{"compound": "Mg6Rh5In", "space_group": "Immm", "method": "r²SCAN", "bulk modulus B0 [GPa]": 113}
{"compound": "As2 Hg1 K4", "space_group": "R-3m, #166", "method": "r2SCAN+rVV10", "bulk modulus B0 [GPa]": 18}